Calculations on lithium bromide (P6_3/mmc, No. 194) with HSE06 yield a calculated minimum direct band gap of 6.18 eV. When LiBr (Fm-3m) is measured, the band gap is 7.9 eV.

Calculations on ScVFeSi2 (C2/m) with r²SCAN yield a magnetization M of 0.00 Bohr magnetons per atom.